Computed values

| formula | symmetry | functional | result |
|---|---|---|---|
| Zn$_4$Rh$_2$Mg$_3$ | #12 | DFT-r2SCAN | elastic shear modulus 38.7 GPa; Young's modulus of elasticity 103 GPa; Poisson ratio 0.33; crystallographic density D$_x$ 6.71 g/cm³; bulk modulus of elasticity 102 GPa; universal anisotropy index A^U 4.4 |
| ReF5 | C2/c | r2SCAN+rVV10 shifted to the HSE06 gap | long-wavelength refractive index 1.73; high-frequency dielectric constant 2.98; real part of the complex refractive index at 589 nm 1.77; birefringence in the long-wavelength limit 0.047; Δn(589 nm) 0.040; energy at which direct absorption first reaches 1 per micrometre 2.78 eV |